formula & symmetry & method & remark & mixing energy relative to FeO and MgO in the Fm3̄m structure [meV per atom] \\
\hline
magnesium iron oxide MgFeO₂ & P4/mmm & LAK & doubtful: it includes the strain energy of another functional's geometry & 59.95 \\
Mg3FeO4 & Pm-3m & SevenNet-l3i5 (machine-learned potential) & - & 87.60 \\